{"formula": "TaW₂N₃", "sg": "P-6m2", "case": "neutral N vacancy (VN) (next to 6 W), 24 atoms per supercell", "xc": "PBE", "electronic DOS in a window of about ±0.4 eV centered on the Fermi energy [states/eV per atom]": 0.295}
{"formula": "(001)-oriented C49-TiSi₂ surface", "case": "film 8.8 angstroms in thickness", "xc": "PET-MAD-S 1.6 (machine-learned potential)", "surface energy per unit area [J/m^2]": 1.88}
{"formula": "InYAl₂N₄", "sg": "P3m1", "xc": "PBE0@PBE", "theoretical lowest direct bandgap [eV]": 3.125}
{"formula": "(010)-oriented ordered WGe₀.₅Si₁.₅ surface", "sg": "Amm2", "case": "film 9.2 angstroms in thickness", "xc": "PBEsol", "remark": "doubtful: it includes the strain energy of another functional's geometry", "surface energy per unit area [J/m^2]": 2.34}
{"formula": "(11-20)-oriented ordered Mg₀.₅Zn₀.₅O surface", "sg": "P3m1", "case": "film 8.2 angstroms in thickness", "xc": "PBEsol", "electron affinity χ [eV]": 3.40}
{"formula": "Pb₄SnTeS₄", "sg": "Cm", "xc": "PBEsol", "formation energy referenced to the C2/m phases of Pb₄SnTe₅ and Pb₄SnS₅ [meV atom⁻¹]": 16.94}
{"formula": "La₂MnCoSn₂", "sg": "P-4m2", "xc": "PBE", "atomic volume [Å^3/atom]": 25.2}
{"formula": "(110)-oriented CdPdO₂ surface", "sg": "Pmna", "case": "film 5.3 angstroms in thickness", "xc": "LDA", "ionization energy [eV]": 5.51}
{"formula": "alpha-SnO", "case": "neutral O vacancy (VO), 32-atom supercell at +0.5% equibiaxial strain parallel to (001), O-rich growth conditions", "xc": "r2SCAN", "remark": "doubtful: it includes the strain energy of another functional's geometry", "energy of formation [eV]": 4.26}
{"formula": "(001)-oriented Ag surface", "sg": "Fm-3m", "case": "film 6.1 angstroms in thickness", "xc": "SCC-DFTB (tight binding)", "surface energy per unit area [J/m^2]": 1.25, "measured": "Ag (Fm-3m): mean surface energy = 1.14 J/m² (crystal-vapour)"}
{"formula": "Al2O3", "sg": "R3m", "case": "(11-20) surface, 4.5 Å film", "xc": "LDA", "ionization energy [eV]": 6.76}
{"formula": "PtNi₃Si₄", "sg": "Pm", "case": "neutral Si-on-Ni antisite defect (SiNi) (site 2 of 3), pure-element reservoirs, 32-atom supercell", "xc": "MACE-MPA-0 (machine-learned potential)", "energy of formation [eV]": 2.25}
{"formula": "HfSn₃Se₈", "sg": "P-3m1", "xc": "PBE+D3(BJ)", "density [g/cc]": 6.355, "average nearest-neighbour interatomic distance [angstrom]": 2.702, "unit-cell parameter a [angstrom]": 7.640, "lattice parameter c [angstrom]": 6.029, "average distance from Sn to its 6 nearest neighbors [angstrom]": 2.733, "average distance from Hf to its 6 nearest neighbors [angstrom]": 2.694}
{"formula": "Lu", "sg": "P63/mmc", "case": "(11-20) surface, 10.4 Å film", "xc": "r2SCAN", "electronic DOS in a window of about ±0.2 eV centered on the Fermi energy [states/eV per atom]": 1.709}
{"formula": "(11-20)-oriented Si₂CGe surface", "sg": "P3m1", "case": "film 3.4 angstroms in thickness", "xc": "LDA", "electron affinity χ [eV]": 4.45}
{"formula": "KSbO₂", "sg": "C2/c", "xc": "PBEsol", "closest atom–atom distance [angstrom]": 1.989}